1. NbTaSe₂Te₂ (P3m1, trigonal): r2SCAN+D3(BJ) average volume per atom 25 Å^3/atom
2. ScKPBr (R3m, rhombohedral): GGA-PBE bulk modulus 34 GPa
3. GaAl₂Cr₆MgAs₃ (P6̄m2, hexagonal), biaxially strained by +1% in the (0001) plane: PET-OMAD-S (machine-learned potential) total energy per atom referenced to zero strain 3.027 meV/atom, average of the two in-plane principal stresses (tension taken as positive) 3.464 GPa
4. CoRu (Pm3̄m, cubic): GGA-PBE magnetization M 0.8 μB per atom